1. LaGa4Al [Cmcm], (110) surface, 12.9 Å film: r2SCAN+SOC vacuum work function 3.32 eV
2. Al3Co4Fe [P4/mmm], (110)-oriented surface, 4.0-Å-thick slab: hybrid DFT (HSE06) (remark: doubtful) vacuum work function 4.28 eV
3. Cu8Sb, (110) film, about 11 Å thick, with Mn for the outermost Cu: DFT (LDA) vacuum work function 4.16 eV
4. BaSn2Ge2 [I4/mmm], (100) surface, 9.8 Å film: DFT (r2SCAN) vacuum work function 3.50 eV
5. Al2Fe3 [Fdd2], (010)-oriented surface, 9.2-Å-thick slab: hybrid DFT (HSE06) (remark: doubtful) vacuum work function 4.30 eV
6. LuCu2Si2 [I4/mmm], (100) surface, 7.7 Å film: PBEsol+D3 vacuum work function 4.35 eV
7. LaCaSe2 [I4_1/amd], (001)-oriented surface, 17.8-Å-thick slab: DFT (LDA) (remark: doubtful) vacuum work function 2.69 eV
8. Ti3RuPd4 [P4/mmm], (110) surface, 4.5 Å film: BEEF-vdW vacuum work function 4.48 eV
9. RhCu2 [P-3m1], (0001) surface, 12.5 Å film: OFR2 vacuum work function 4.96 eV
10. Si3C [Cmcm], (001) surface, 10.0 Å film: DFT (r2SCAN) vacuum work function 4.75 eV
11. WMg3N3 [Cmcm], (001)-oriented surface, 11.1-Å-thick slab: vdW-DF3-opt2 vacuum work function 3.58 eV
12. Cu2USr2S5 [C2/m], (010)-oriented surface, 5.9-Å-thick slab: DFT-PBEsol vacuum work function 3.50 eV
13. SnCu2LaSb, (110) film, ~9 Å thick ({100} of the parent tetragonal lattice), outermost Cu replaced by Zn: BLYP vacuum work function 3.24 eV
14. TaLaGe [P4/nmm], (100)-oriented surface, 10.1-Å-thick slab: DFT-PBEsol vacuum work function 3.32 eV
15. ordered Hf0.8Zr0.2C [I4/mmm], (110)-oriented surface, 6.9-Å-thick slab: HSE12s vacuum work function 3.86 eV
16. Al2IrTi, (100) film, ≈8 Å thick, Al → Pt substitution at the outermost Al sites: DFT (r2SCAN) vacuum work function 4.67 eV